[LDA] K₃TlBr₄ in Pm3̄m: effective mass of electrons = 0.33 mₑ
[HISS] Ga₃In₂As₄Sb in Cm: effective mass of electrons = 0.06 mₑ
[r2SCAN] NaCu₃O₂ in P3̄m1: effective mass of electrons = 0.79 mₑ
[HSE06] AgMg₂AlS₄ in I4̄2m: effective mass of electrons = 0.25 mₑ
[optB88-vdW] NaYIn₂Cl₆ in R3: effective mass of electrons = 0.75 mₑ
[r2SCAN] MgGa₂S₃Se in P1: effective mass of electrons = 0.27 mₑ
[r2SCAN+rVV10] K2Li2TeSe in Pmc21: effective mass of electrons = 0.28 mₑ
[r2SCAN] Pb₃ZnS₄ in Amm2: effective mass of electrons = 0.20 mₑ
[GLLB-SC] MgHgZn₂Te₄ in Cm: effective mass of electrons = 0.08 mₑ
[PBEsol] Be₂PN₃ in Cmc2₁: effective mass of electrons = 0.56 mₑ
[r2SCAN] AgAl₃P₂Te₂ in P4̄m2: effective mass of electrons = 0.41 mₑ
[r2SCAN+SOC] La4Se3S3 in Pmc21: effective mass of electrons = 0.48 mₑ
[HSE06] AgAuCuSbS₄ in P222: effective mass of electrons = 0.30 mₑ
[PBEsol] Ag₂InGaBr₄I₄ in P1: effective mass of electrons = 0.43 mₑ
[WC] NaAsS₂ in Pm: effective mass of electrons = 0.24 mₑ
[HSE06] ordered Mg₀.₂₅Zn₀.₇₅Se in P4̄3m: effective mass of electrons = 0.15 mₑ
[r2SCAN] KBa2ReO6 in Fm-3m: effective mass of electrons = 0.91 mₑ
[AK13] Ca2TeI2 in R-3m: effective mass of electrons = 0.93 mₑ
[PBEsol] Na₂Be₂AsP in C2/m: effective mass of electrons = 0.54 mₑ
[r2SCAN] LiLu2NbO6 in R3 (remark: doubtful): effective mass of electrons = 3.14 mₑ
[r2SCAN] Na₂LaBiSe₂S₂ in P2/m (remark: doubtful): effective mass of electrons = 0.40 mₑ
[PBEsol] GaSc₂AlN₄ in Pmmm: effective mass of electrons = 0.27 mₑ
[r2SCAN] InGa₃Al₂N₆ in Pmm2: effective mass of electrons = 0.21 mₑ
[PBEsol] NaLiZrF₆ in P312 (remark: doubtful): effective mass of electrons = 5.74 mₑ
[PBEsol] CaYAgS₃ in C2/m: effective mass of electrons = 0.39 mₑ
[PBEsol] Be2Zn3CdSe4Te2 in P1: effective mass of electrons = 0.13 mₑ
[PBEsol] RbSrTlCl₆ in P312: effective mass of electrons = 0.96 mₑ
[optB88-vdW] KRbCdZn2Se4 in Cm: effective mass of electrons = 0.18 mₑ
[HSE06+D3(BJ)] Bi₂OSe₂ in C2/m: effective mass of electrons = 0.18 mₑ
[rVV10] Hf3Te2SH3Br3 in Cm (remark: doubtful): effective mass of electrons = 0.59 mₑ
[r2SCAN] NaBeBi in P6₃/mmc (remark: doubtful: two programs disagree under PBEsol): effective mass of electrons = 0.44 mₑ
[PBEsol] Ca₆TiS₈ in Fm3̄m (remark: doubtful): effective mass of electrons = 1.25 mₑ